Simulation summary

Task: estimate the r2SCAN+rVV10//rev-vdW-DF2 result for NH₃(ads) on Mo(110) (simulation cell of 1.12 nm² in the surface plane).
Answer: mean adsorption energy (per adsorbate, negative for favorable adsorption) at a surface density of 0.9 nm⁻² -1.21 eV, mean adsorption energy (per adsorbate, negative for favorable adsorption) at a surface density of 3.6 nm⁻² -1.05 eV, mean adsorption energy (per adsorbate, negative for favorable adsorption) at a surface density of 5.3 nm⁻² -0.89 eV and mean adsorption energy (per adsorbate, negative for favorable adsorption) at a surface density of 7.1 nm⁻² -0.76 eV

Q: What does optB88-vdW//rev-vdW-DF2 give for NH₃(ads) on Ir(211) (simulation cell of 1.09 nm² in the surface plane)?
A: The mean adsorption energy (per adsorbate, negative for favorable adsorption) at a surface density of 0.9 nm⁻² is -1.43 eV, the mean adsorption energy (per adsorbate, negative for favorable adsorption) at a surface density of 3.7 nm⁻² is -1.14 eV, the mean adsorption energy (per adsorbate, negative for favorable adsorption) at a surface density of 5.5 nm⁻² is -0.96 eV and the mean adsorption energy (per adsorbate, negative for favorable adsorption) at a surface density of 7.3 nm⁻² is -0.77 eV.

Task: estimate the rev-vdW-DF2 result for Si-terminated C54-TiSi₂(111) with an adlayer of NH₃ (simulation cell of 1.36 nm² in the surface plane) (remark: not checked against measurements; the surface itself rearranges; a forced packing, past saturation).
Answer: mean adsorption energy (per adsorbate, negative for favorable adsorption) at a surface density of 5.9 nm⁻² -0.11 eV

Task: estimate the r2SCAN+rVV10//rev-vdW-DF2 result for an overlayer of C₆H₆ on Si-terminated Mo₃Si(110) (simulation cell of 2.03 nm² in the surface plane) (remark: not checked against measurements).
Answer: mean adsorption energy (per adsorbate, negative for favorable adsorption) at a surface density of 0.5 nm⁻² -0.57 eV, mean adsorption energy (per adsorbate, negative for favorable adsorption) at a surface density of 1.0 nm⁻² -0.59 eV, mean adsorption energy (per adsorbate, negative for favorable adsorption) at a surface density of 1.5 nm⁻² -0.58 eV, mean adsorption energy (per adsorbate, negative for favorable adsorption) at a surface density of 2.0 nm⁻² -0.58 eV, mean adsorption energy (per adsorbate, negative for favorable adsorption) at a surface density of 2.5 nm⁻² -0.57 eV and mean adsorption energy (per adsorbate, negative for favorable adsorption) at a surface density of 3.0 nm⁻² -0.58 eV

Task: estimate the rev-vdW-DF2 result for an overlayer of NH₃ on Si-terminated NiSi₂(111) (simulation cell of 1.15 nm² in the surface plane) (remark: not checked against measurements).
Answer: mean adsorption energy (per adsorbate, negative for favorable adsorption) at a surface density of 0.9 nm⁻² -0.77 eV, mean adsorption energy (per adsorbate, negative for favorable adsorption) at a surface density of 3.5 nm⁻² -0.54 eV, mean adsorption energy (per adsorbate, negative for favorable adsorption) at a surface density of 4.3 nm⁻² -0.44 eV and mean adsorption energy (per adsorbate, negative for favorable adsorption) at a surface density of 5.2 nm⁻² -0.34 eV

Task: estimate the optB88-vdW//rev-vdW-DF2 result for C₂H₄(ads) on Rh(211) (simulation cell of 1.07 nm² in the surface plane) (remark: a forced packing, past saturation).
Answer: mean adsorption energy (per adsorbate, negative for favorable adsorption) at a surface density of 7.5 nm⁻² -0.75 eV

Task: estimate the optB88-vdW//rev-vdW-DF2 result for AlF(ads) on W(110) (simulation cell of 1.14 nm² in the surface plane) (remark: not checked against measurements; lies above a mixture of thinner and denser layers in rev-vdW-DF2).
Answer: mean adsorption energy (per adsorbate, negative for favorable adsorption) at a surface density of 3.5 nm⁻² -2.90 eV and mean adsorption energy (per adsorbate, negative for favorable adsorption) at a surface density of 5.3 nm⁻² -2.87 eV

Q: What does r2SCAN+rVV10//rev-vdW-DF2 give for an adlayer of iPr-dad on Al/Ni-terminated NiAl(110) (1.64 nm² cell, iPr-dad: 1,4-diisopropyl-1,4-diazabutadiene) (remark: not checked against measurements)?
A: The mean adsorption energy (per adsorbate, negative for favorable adsorption) at a surface density of 0.6 nm⁻² is -2.43 eV, the mean adsorption energy (per adsorbate, negative for favorable adsorption) at a surface density of 1.2 nm⁻² is -2.39 eV, the mean adsorption energy (per adsorbate, negative for favorable adsorption) at a surface density of 1.8 nm⁻² is -2.26 eV and the mean adsorption energy (per adsorbate, negative for favorable adsorption) at a surface density of 2.4 nm⁻² is -1.63 eV.

Task: estimate the rev-vdW-DF2 result for AlCl(ads) on Ru(0001) (simulation cell of 1.02 nm² in the surface plane) (remark: not checked against measurements; at best metastable in rev-vdW-DF2; a forced packing, past saturation).
Answer: mean adsorption energy (per adsorbate, negative for favorable adsorption) at a surface density of 13.8 nm⁻² -2.08 eV

Task: estimate the optB88-vdW//rev-vdW-DF2 result for RhAl(110) slab with Al/Rh termination and a CH₃ adsorbate layer (simulation cell of 1.01 nm² in the surface plane) (remark: not checked against measurements).
Answer: mean adsorption energy (per adsorbate, negative for favorable adsorption) at a surface density of 9.9 nm⁻² -1.56 eV and mean adsorption energy (per adsorbate, negative for favorable adsorption) at a surface density of 10.9 nm⁻² -1.37 eV

Task: estimate the optB88-vdW//rev-vdW-DF2 result for NiSi(111) slab with Ni/Si termination and a NH₃ adsorbate layer (simulation cell of 1.16 nm² in the surface plane) (remark: not checked against measurements; at best metastable in rev-vdW-DF2).
Answer: mean adsorption energy (per adsorbate, negative for favorable adsorption) at a surface density of 3.5 nm⁻² -0.72 eV, mean adsorption energy (per adsorbate, negative for favorable adsorption) at a surface density of 4.3 nm⁻² -0.58 eV and mean adsorption energy (per adsorbate, negative for favorable adsorption) at a surface density of 5.2 nm⁻² -0.46 eV

Task: estimate the rev-vdW-DF2 result for an adlayer of NO on Co/Si-terminated CoSi2(110) (1.21 nm² cell) (remark: not checked against measurements; the surface itself rearranges).
Answer: mean adsorption energy (per adsorbate, negative for favorable adsorption) at a surface density of 10.7 nm⁻² -2.00 eV and mean adsorption energy (per adsorbate, negative for favorable adsorption) at a surface density of 11.5 nm⁻² -1.84 eV

Q: What does r2SCAN+rVV10//rev-vdW-DF2 give for CH₃ on Si-terminated t-MoSi₂(112) (simulation cell of 1.24 nm² in the surface plane) (remark: not checked against measurements)?
A: The mean adsorption energy (per adsorbate, negative for favorable adsorption) at a surface density of 0.8 nm⁻² is -2.80 eV, the mean adsorption energy (per adsorbate, negative for favorable adsorption) at a surface density of 3.2 nm⁻² is -2.67 eV and the mean adsorption energy (per adsorbate, negative for favorable adsorption) at a surface density of 4.8 nm⁻² is -2.58 eV.

Q: What does rev-vdW-DF2 give for an adlayer of dmbd on Al-terminated RuAl(100) (1.61 nm² cell, dmbd: 2,3-dimethylbutadiene) (remark: not checked against measurements; a forced packing, past saturation; lies above a mixture of thinner and denser layers in rev-vdW-DF2)?
A: The mean adsorption energy (per adsorbate, negative for favorable adsorption) at a surface density of 3.1 nm⁻² is -1.24 eV.

Q: What does rev-vdW-DF2 give for an adlayer of CO on Si-terminated PtSi(011) (axes b < a < c) (simulation cell of 1.58 nm² in the surface plane) (remark: not checked against measurements; at best metastable in rev-vdW-DF2; lies above a mixture of thinner and denser layers in rev-vdW-DF2)?
A: The mean adsorption energy (per adsorbate, negative for favorable adsorption) at a surface density of 10.1 nm⁻² is -0.32 eV.

Task: estimate the rev-vdW-DF2 result for an adlayer of PF3 on Mo/N-terminated β-Mo2N(001) (1.08 nm² cell) (remark: not checked against measurements; a forced packing, past saturation).
Answer: mean adsorption energy (per adsorbate, negative for favorable adsorption) at a surface density of 6.5 nm⁻² -0.92 eV